Computed values

DFT-r2SCAN predicts that CaIr2SiAs (P4/nmm) has a field gradient Vzz (As) of -7.71 ×10²¹ V/m², a field gradient's asymmetry (As) of 0.00, a quadrupole coupling size (As) of 58.0 MHz and a highest NQR line (As) of 29.0 MHz. DFT-r2SCAN gives Ca5Si2N6 (No. 15) a field gradient Vzz (Si) of 3.07 ×10²¹ V/m² and a field gradient's asymmetry (Si) of 0.75. DFT-r2SCAN predicts that Mg2B24C (P-4n2) has a field gradient Vzz (C) of -0.173 ×10²¹ V/m² and a field gradient's asymmetry (C) of 0.00. DFT-r2SCAN predicts that Li2Pb(OH)6 (P21/c) has a field gradient Vzz (Li) of 0.112 ×10²¹ V/m², a field gradient's asymmetry (Li) of 0.63, a quadrupole coupling size (Li) of 0.108 MHz, a highest NQR line (Li) of 0.058 MHz, a field gradient Vzz (Pb) of 9.37 ×10²¹ V/m² and a field gradient's asymmetry (Pb) of 0.40. r²SCAN+rVV10 predicts that Cs4ZnBi2 (C2221) has a field gradient Vzz (Zn) of -13.5 ×10²¹ V/m², a field gradient's asymmetry (Zn) of 0.00, a quadrupole coupling size (Zn) of 39.7 MHz, a highest NQR line (Zn) of 11.9 MHz, a field gradient Vzz (Bi) of 28.4 ×10²¹ V/m² and a field gradient's asymmetry (Bi) of 0.51. DFT-r2SCAN predicts that the Ca-Pd-Zn compound CaPd2Zn10 (No. 69) has a field gradient Vzz (Ca) of -1.56 ×10²¹ V/m², a field gradient's asymmetry (Ca) of 0.43, a quadrupole coupling size (Ca) of 1.54 MHz, a highest NQR line (Ca) of 0.324 MHz, a field gradient Vzz (Pd) of -7.55 ×10²¹ V/m² and a field gradient's asymmetry (Pd) of 0.10. DFT-r2SCAN gives the Mg-Pd-In compound Mg2PdIn (No. 194) a field gradient Vzz (Mg) of -0.73 ×10²¹ V/m², a field gradient's asymmetry (Mg) of 0.00, a quadrupole coupling size (Mg) of 3.52 MHz, a highest NQR line (Mg) of 1.06 MHz, a field gradient Vzz (Pd) of 1.29 ×10²¹ V/m² and a field gradient's asymmetry (Pd) of 0.00. DFT-r2SCAN predicts that the Ti-Fe-Al compound Ti5Fe4Al (No. 123) has a field gradient Vzz (Al) of -0.63 ×10²¹ V/m², a field gradient's asymmetry (Al) of 0.00, a quadrupole coupling size (Al) of 2.24 MHz and a highest NQR line (Al) of 0.673 MHz. r²SCAN+U+rVV10 predicts that the rubidium thallium chromium chloride RbTl2CrCl6 (No. 14) has a field gradient Vzz (Cr) of 0.153 ×10²¹ V/m², a field gradient's asymmetry (Cr) of 0.46, a quadrupole coupling size (Cr) of 0.554 MHz and a highest NQR line (Cr) of 0.286 MHz. r²SCAN+U+rVV10 gives VSbF2 (No. 12) a field gradient Vzz (V) of 1.51 ×10²¹ V/m², a field gradient's asymmetry (V) of 0.04, a quadrupole coupling size (V) of 1.90 MHz, a highest NQR line (V) of 0.407 MHz, a field gradient Vzz (Sb) of -17.6 ×10²¹ V/m² and a field gradient's asymmetry (Sb) of 0.13. DFT-r2SCAN gives the W-Co-Al compound WCo5Al4 (No. 123) a field gradient Vzz (W) of 10.7 ×10²¹ V/m² and a field gradient's asymmetry (W) of 0.00. DFT-r2SCAN gives Li6NICl2 (No. 12) a field gradient Vzz (N) of 0.66 ×10²¹ V/m², a field gradient's asymmetry (N) of 0.32, a quadrupole coupling size (N) of 0.327 MHz, a highest NQR line (N) of 0.271 MHz, a field gradient Vzz (I) of -16.4 ×10²¹ V/m² and a field gradient's asymmetry (I) of 0.27. DFT-r2SCAN gives the hafnium nickel gallium antimonide Hf2Ni2GaSb (No. 122) a field gradient Vzz (Sb) of 3.20 ×10²¹ V/m², a field gradient's asymmetry (Sb) of 0.00, a quadrupole coupling size (Sb) of 42.0 MHz and a highest NQR line (Sb) of 12.6 MHz. r²SCAN+rVV10 gives the strontium copper aluminum telluride SrCuAlTe3 (No. 11) a field gradient Vzz (Sr) of 1.96 ×10²¹ V/m², a field gradient's asymmetry (Sr) of 0.37, a quadrupole coupling size (Sr) of 14.4 MHz, a highest NQR line (Sr) of 2.38 MHz, a field gradient Vzz (Cu) of -1.66 ×10²¹ V/m² and a field gradient's asymmetry (Cu) of 0.59. DFT-r2SCAN gives SrRu2Ga2B (P4/mmm) a field gradient Vzz (Sr) of -6.53 ×10²¹ V/m², a field gradient's asymmetry (Sr) of 0.00, a quadrupole coupling size (Sr) of 48.1 MHz, a highest NQR line (Sr) of 8.02 MHz, a field gradient Vzz (Ru) of -7.37 ×10²¹ V/m² and a field gradient's asymmetry (Ru) of 0.97. DFT-r2SCAN predicts that KCaBe2B2O6F (No. 163) has a field gradient Vzz (K) of -1.81 ×10²¹ V/m², a field gradient's asymmetry (K) of 0.00, a quadrupole coupling size (K) of 2.64 MHz, a highest NQR line (K) of 1.32 MHz, a field gradient Vzz (Ca) of -2.83 ×10²¹ V/m² and a field gradient's asymmetry (Ca) of 0.00. DFT-r2SCAN predicts that the Ca-Pd-Zn-Ga compound CaPd4Zn2Ga (No. 166) has a field gradient Vzz (Ca) of -2.53 ×10²¹ V/m², a field gradient's asymmetry (Ca) of 0.00, a quadrupole coupling size (Ca) of 2.50 MHz, a highest NQR line (Ca) of 0.536 MHz, a field gradient Vzz (Zn) of 4.85 ×10²¹ V/m² and a field gradient's asymmetry (Zn) of 0.00. r²SCAN+U+rVV10 predicts that the iron palladium iodide Fe2PdI8 (No. 12) has a field gradient Vzz (Fe) of 5.84 ×10²¹ V/m² and a field gradient's asymmetry (Fe) of 0.62. r²SCAN+U gives MnNa2SiO4 (No. 7) a field gradient Vzz (Mn) of -1.11 ×10²¹ V/m², a field gradient's asymmetry (Mn) of 0.90, a quadrupole coupling size (Mn) of 8.85 MHz, a highest NQR line (Mn) of 2.38 MHz, a field gradient Vzz (Si) of 0.134 ×10²¹ V/m² and a field gradient's asymmetry (Si) of 0.58. DFT-r2SCAN predicts that the copper manganese titanium sulfide Cu2MnTiS4 (No. 121) has a field gradient Vzz (Cu) of -1.00 ×10²¹ V/m², a field gradient's asymmetry (Cu) of 0.02, a quadrupole coupling size (Cu) of 5.33 MHz, a highest NQR line (Cu) of 2.66 MHz, a field gradient Vzz (Mn) of 1.68 ×10²¹ V/m² and a field gradient's asymmetry (Mn) of 0.01. r²SCAN+U gives NpNa2GeO6 (No. 84) a field gradient Vzz (Ge) of 3.65 ×10²¹ V/m², a field gradient's asymmetry (Ge) of 0.00, a quadrupole coupling size (Ge) of 17.3 MHz and a highest NQR line (Ge) of 2.88 MHz. DFT-r2SCAN predicts that the hafnium platinum arsenide Hf6PtAs2 (No. 189) has a field gradient Vzz (As) of -1.55 ×10²¹ V/m², a field gradient's asymmetry (As) of 0.00, a quadrupole coupling size (As) of 11.7 MHz and a highest NQR line (As) of 5.83 MHz. r²SCAN+U predicts that the rubidium sodium neptunium bromide RbNaNpBr6 (No. 163) has a field gradient Vzz (Rb) of -0.94 ×10²¹ V/m², a field gradient's asymmetry (Rb) of 0.00, a quadrupole coupling size (Rb) of 3.03 MHz, a highest NQR line (Rb) of 1.51 MHz, a field gradient Vzz (Na) of 0.102 ×10²¹ V/m² and a field gradient's asymmetry (Na) of 0.00. DFT-r2SCAN gives Y3ScS6 (R-3) a field gradient Vzz (Y) of -4.96 ×10²¹ V/m² and a field gradient's asymmetry (Y) of 0.34.